Computed values

Ru [P63/mmc], Zr on Ru's site at the I2 stacking fault on (0001)
functional: r²SCAN
remark: this method missed its lab check
Δγ per 1% of sites (dilute random solution estimate): -29.8 mJ/m²

clean GaN(11-20), reaction Si (adatom) + Ga (top layer) → Si (top layer) + Ga (adatom) (incorporation of an adatom), 1.14 nm² cell
functional: r2SCAN+rVV10
Bader charge of the Si atom (as an adatom): 0.71 e
Bader charge of the Si atom (in the top layer): 3.00 e

HF attack on a Si(NH2)3-N(CH3)SiH3 cluster representing SiCN with Si–N bond rupture in aqueous medium, microsolvated by 3 extra waters, 1 mol/L etchant, associative route, not the most favorable path found
functional: PBE0-D3(BJ)/SMD//B3LYP-D4
remark: this method missed its lab check; ωB97M-V's Si-N barriers are far below those from measured etch rates
effective activation Gibbs energy at 25 °C (maximum rise above the lowest preceding minimum, reactants included): 58.9 kJ mol⁻¹

4H-SiC [P63mc], P on Si's site next to a vacancy of C, 4H polytype, charge +2, spin 1/2, on the quasi-cubic site of C and the quasi-cubic site of Si, about C3v symmetry, nucleus: Si with 4 C at 1.88 to 1.89 Å, 4.43 Å from the atom with the most spin, mean of 3 alike
functional: DD-PBE0 on HSE06 geometries
atomic spin population (Voronoi partitioning): 0.002 electrons

*Si2H6 + *F → *SiH3SiH2 + *HF on MoSi2(10-11) (hexagonal, Si-terminated)
functional: harmonic transition-state theory on rev-vdW-DF2
remark: this method missed its lab check on barriers; a bond is so stretched that an adsorbate may be little more than its pieces
log10(k_rev/s⁻¹) at 300 °C, per site at unit coverages: 2.1

gaseous Ru(cyclo[C(CHCH3)CHCHCHCH])(EtCp)
functional: ωB97X-D3(BJ)
molecular dipole moment: 0.50 D

AlN in non-crystalline form, one H2 molecule, lowest-energy site in one cell, centered 2.36 Å from the nearest atom of the pristine glass, shortest contact H–N 2.20 Å
functional: PBE0-D3(BJ) on r2SCAN+rVV10 geometries
remark: not checked against measurements; a learned potential made the glass; for the intact gas, which may also react with the glass
E(host + dissolved gas) − E(host) − E(free gas): 0.44 eV

sapphire (Al2O3), Be(Al) defect, q = +3, Be relaxed off-site, no electron–phonon scattering, defect density 1e20 cm⁻³, isotropic average
functional: r2SCAN + T-matrix and Boltzmann transport
remark: this method missed its lab check on dopants that give free carriers; the defect's scattering is probably a little low
lattice thermal conductivity suppression (1 − κ_L/κ_L,0) at 300 K: 26 %
300 K thermal resistivity rise due to defects: 9.1 m K/kW

Sn(NMe2)4 adsorbed on Si(100)-(2×1), with one Cl on each dimer atom, adsorbed as the whole molecule, 0.85 per square nanometre
functional: rev-vdW-DF2//r2SCAN+rVV10
remark: not checked against measurements; the gap nearly closes, so it's sensitive to the cell and method; at best metastable, as a reacted form is lower in r2SCAN+rVV10
adsorption energy (negative if bound): -0.54 eV

beta-Si3N4, Si(N)–V(N) pair, charge +1, spin 1/2, on the N site with 3 Si at a mean 1.73 Å and the N site with 3 Si at a mean 1.74 Å, about C1 symmetry, nucleus: Si with 3 N at 1.73 to 1.74 Å, 3.02 Å from the atom with the most spin
functional: DD-PBE0 on HSE06 geometries
remark: the isotropic part lacks core polarization
A_iso(²⁹Si): -303 MHz
anisotropic HF interaction constant b for ²⁹Si (defined by A∥ = a + 2b): -24.4 MHz

one Ir atom on a suspended 1H-MoS2 monolayer having a single upper-face S vacancy, with 2% biaxial tensile strain, at the top of the penetration barrier
functional: r2SCAN+rVV10
deformation energy of the sheet: 4.67 eV

germanium-doped wurtzite Al0.67Sc0.33N (18.8% of the cation sites) with 6.25% compensating cation vacancies, σ = 0, single SQS configuration, Al20Sc16Ge9N48
functional: r²SCAN
remark: the same calculation in r2SCAN+rVV10 missed its lab check
kt2 (electromechanical coupling): 18.8 %